1. 4H-SiC, N–N defect pair ($\mathrm{N_{i}}$–$\mathrm{N_{i}}$), 4H polytype, charge -1, spin 1/2, about C1 symmetry, nucleus: C with 4 Si at 1.83 to 1.96 Å, 2.3 Å from the atom with the most spin: PBEsol on HSE06 geometries (remark: this charge is never the stable one) ¹³C isotropic hyperfine parameter a$_{iso}$ 69.2 MHz, dipolar part of the ¹³C hyperfine interaction, (A∥ − A$_{iso}$)/2 10.6 MHz, spin-up minus spin-down electron count in the atom's Voronoi cell 0.112 electrons
2. C in Fd-3m, divacancy (VC–VC), charge 0, spin 1, about C2 symmetry, nucleus: C with 3 C at 1.49 to 1.51 Å, with the most spin, mean of 2 alike: r²SCAN on HSE06 geometries (remark: the ground state is unsure; may be spin-contaminated; in a test radical the isotropic part was over 25% off the all-electron value) ¹³C isotropic hyperfine parameter a$_{iso}$ 128 MHz, dipolar part of the ¹³C hyperfine interaction, (A∥ − A$_{iso}$)/2 31.1 MHz